Simulation summary

| crystal | system | method | remark | C_Q(¹⁷O) [MHz] |
|---|---|---|---|---|
| amorphous phase of InGaZnO₄ (270 K/ps quench) | O atom (bonded to 3 In and 1 Zn at 2.09 to 2.35 Å), quenched structure 5, no defects | LAK on r2SCAN geometries | such values missed their lab check; a learned potential made the glass | -3.25 |